Crystal, Space group, Theory, Lowest zone-center optical phonon frequency (negative if imaginary) [cm-1]
HgZn5S3Se3, "P3m1, #156", Stillinger-Weber (force field), 34.42